O vacancy in low-density a-InGaZnO4 (density 4.75 g/cm³), realization no. 6 of the 168-atom cell; HSE06 (relaxed in HSE06) + transition-state theory with r2SCAN prefactors (remark: a learned potential made the glass; not checked against measurements); Arrhenius Ea of defect diffusivity D, charge +2, 100–400 °C 1.82 eV; base-10 logarithm of the diffusivity prefactor D0 in cm²/s in the +2 charge state, 100–400 °C 0.0